First-principles data

Pd2ScLa in P4/mmm, tetragonal, neutral lanthanum monovacancy (V_La), 32-atom host supercell, chemical potentials taken from the elemental phases by DFT (PBEsol) -> defect formation energy 1.0 eV
Hg2Cd2MgTe5 in F222, orthorhombic, tellurium-site bismuth (Bi_Te) (next to 4 Hg), 1-in-15 replacement by PET-OMat-S (machine-learned potential) -> substitution energy 1.0 eV
B6P3AsSb2 in Cm, monoclinic, neutral arsenic antisite on the boron site (As_B) (next to 1 P), supercell size: 36 atoms by DFT-LDA -> calculated gap between filled and empty levels 0.000 eV
Zn8Hf in I4/mmm, tetragonal, neutral interstitial carbon atom (C_i), supercell size: 27 atoms by DFT (PBEsol) -> density of states within about 0.4 eV of the Fermi level 0.319 states/eV per atom
In3GaAl2Te6 in Cm by SevenNet-l3i5+D3(BJ) (machine-learned potential) -> volume 32 Å³/atom
AuAgIn in I4mm, (110) surface, 10.1 Å film by DFT (PBEsol) -> density of states within about 0.2 eV of the Fermi level 0.289 states/eV per atom
NbTi5C3N3 in P3m1, trigonal, nitrogen-site oxygen (O_N) (site 3 of 3), 1-in-12 replacement by r²SCAN+D3(BJ)-ATM -> substitution energy -1.9 eV
spinel VMg2O4, magnesium-site gold (Au_Mg), 1-in-8 replacement by HSEsol -> density of states within about 0.4 eV of the Fermi level 0.003 states/eV per atom, net spin moment of the cell 3 μB, largest spin moment on one atom 0.744 μB
Al2Fe3Ti(110) in P4/mmm, tetragonal, 12.2 Å thick by DFT (PBEsol) -> surface energy 2.4 J/m2
ordered AlAs0.4Sb0.6(11-20) in R3m, rhombohedral, 8.4 Å thick by SOGGA -> electron affinity 4.2 eV
CaIn2Bi in P4/mmm, neutral Ca interstitial, 32-atom cell, from the pure elements by vdW-DF-C09 (remark: doubtful: it includes the strain energy of another functional's geometry) -> defect formation energy 0.4 eV
MgHg2Te3 in Imm2, (010) surface, 13.8 Å film by PBEsol+D3(BJ) -> ionization energy 5.3 eV
PbSnO3 in R-3c, (11-20) surface, 8.7 Å film by DFT (r2SCAN) -> electron affinity 4.0 eV
Pt4RhV5 in P4/mmm, tetragonal, platinum-site zinc (Zn_Pt) (site 1 of 2), 25% Zn substitution by DFT (PBEsol) -> density of states within about 0.4 eV of the Fermi level 0.845 states/eV per atom
GaAu(11-20) in P6_3/mmc, hexagonal, 3.8 Å thick by DFT (PBEsol) -> surface energy 0.9 J/m2
Li2RbCsBr4 in Imm2, orthorhombic by PBEsol+D3 -> shear modulus (Hill average) 6.47 GPa, Young's modulus (Hill average) 17.17 GPa, highest zone-centre vibration of the computed cell 393.6 cm⁻¹, energy of mixing from RbLiBr2 and CsLiBr2 in the Immm structure 2.303 meV/atom, Poisson's ratio (Hill average) 0.328, longitudinal speed of sound in a polycrystal 2.641 km/s
YInSe3 in R3c, neutral Y vacancy, 30-atom cell, from the pure elements by hybrid DFT (HSE06) -> defect formation energy 6.8 eV
ordered PdIn0.5Ga0.5(110) in P4/mmm, tetragonal, 8.7 Å thick by DFT (r2SCAN) -> work function 4.6 eV
Al8YCa3 in P3m1, trigonal, aluminum-site tin (Sn_Al) (site 3 of 4), 1-in-24 replacement by DFT (r2SCAN) -> lattice constant a 5.655 Å, lattice constant c 9.118 Å, mean distance from the doped site to its 12 nearest neighbours 3.108 Å, change in volume per atom 1.016 %
InGeTe3 in P-31m, sheet, 4 layers by DFT (r2SCAN) (remark: doubtful) -> hole mass (harmonic mean over directions) 0.258 m_e
Ir5Ge7 in I4mm, tetragonal, iridium-site iron (Fe_Ir) (5-fold site), 1-in-15 replacement by DFT (r2SCAN) -> substitution energy 1.4 eV
Sn12LaCa3 in P4/mmm, tetragonal, neutral tin antisite on the calcium site (Sn_Ca) (site 2 of 2), 32-atom host supercell, chemical potentials taken from the elemental phases by DFT (r2SCAN) (remark: doubtful) -> defect formation energy 2.7 eV
Zn4PdPt(110) in C2/m, monoclinic, 13.4 Å thick by DFT (PBEsol) -> density of states within about 0.2 eV of the Fermi level 0.323 states/eV per atom
ordered InAs0.875Sb0.125 in R3, rhombohedral, arsenic-site selenium (Se_As) (site 2 of 3), 1-in-14 replacement by r²SCAN+SOC (remark: doubtful: it includes the strain energy of another functional's geometry) -> substitution energy -0.2 eV
Ni9Mn2Sb in P4/mmm, tetragonal, neutral nickel monovacancy (V_Ni) (site 3 of 4), supercell size: 48 atoms by GAM -> density of states within about 0.4 eV of the Fermi level 0.859 states/eV per atom, spin polarisation near the Fermi level -30.62 %, net spin moment of the cell 42.52 μB, largest spin moment on one atom 3.632 μB
Ga5ZnY in P4/mmm, tetragonal, neutral gallium monovacancy (V_Ga) (11-fold site), 28-atom host supercell, chemical potentials taken from the elemental phases by hybrid DFT (HSE06) (remark: doubtful: it includes the strain energy of another functional's geometry) -> defect formation energy 0.3 eV
Ni12Y in I4/mmm, tetragonal by DFT (PBEsol) -> density of states within about 0.4 eV of the Fermi level 1.565 states/eV per atom, spin polarisation near the Fermi level -48.21 %, largest spin moment on one atom 0.488 μB
kesterite copper zinc germanium sulfide in I-4, tetragonal, germanium-site sodium (Na_Ge), 1-in-4 replacement by DFT (PBEsol) -> substitution energy 1.2 eV
Pt2MgCa2(100) in Immm, orthorhombic, 4.3 Å thick by DFT (PBEsol) (remark: doubtful) -> density of states within about 0.2 eV of the Fermi level 0.490 states/eV per atom
La2CaSe4 in P2/m, monoclinic, neutral lanthanum monovacancy (V_La) (site 2 of 2), supercell size: 28 atoms by DFT (r2SCAN) -> mean outward shift of the defect site's first shell of neighbours 0.187 Å, largest shift of a host atom 0.237 Å
Au3Yb7 in P6_3mc, hexagonal, ytterbium-site zirconium (Zr_Yb) (site 1 of 3), 1-in-28 replacement by MACE-MPA-0 (machine-learned potential) -> substitution energy 1.4 eV
Cu2Al, (001) film, about 11 Å thick, with Sn for the outermost Al by HISS -> work function 4.7 eV